{"compound": "amorphous HfO2 on amorphous InGa3Zn2O8", "system": "N on O's site with added H (charge 0; 4.9 Å into the amorphous InGa3Zn2O8 from the interface; nearest its centre are Zn at 0.8 Å, O at 1.5 Å and H at 2.1 Å) in a stack", "method": "PBEsol on HSE06 geometries", "remark": "atoms' shifts narrowly missed their lab check; one small model of the interface; includes a wider rearrangement of the stack", "defect-induced initial-state ΔEB(Zn 2p) for one atom at a distance of 0.8 Å from the defect center [eV]": 0.67, "defect-induced initial-state ΔEB(O 1s) for one atom at a distance of 1.5 Å from the defect center [eV]": 0.65, "defect-induced initial-state ΔEB(O 1s) for one atom at a distance of 2.3 Å from the defect center [eV]": 0.01, "defect-induced initial-state ΔEB(Ga 2p) for one atom at a distance of 2.5 Å from the defect center [eV]": -0.41, "defect-induced initial-state ΔEB(Ga 2p) for one atom at a distance of 2.7 Å from the defect center [eV]": 0.30, "defect-induced initial-state ΔEB(Ga 2p) for one atom at a distance of 2.8 Å from the defect center [eV]": -0.20}